Computed values

Calculations on W6Nb5MoPt4 (I-42m) with DFT (PBEsol) yield an E_form of -0.1 eV per atom. With rVV10, we obtain for an isolated sheet of H2P2ZrO6 (P-3) (1 layer) an ionisation energy of 6.9 eV.